{"compound": "β-indium(II) selenide", "space_group": "P63/mmc", "system": "P substituting for Se", "method": "hybrid DFT (HSE06)", "transition level ε(0/−1) measured from the VBM [eV]": 0.28, "transition level ε(0/−1) measured down from the CBM [eV]": 0.92}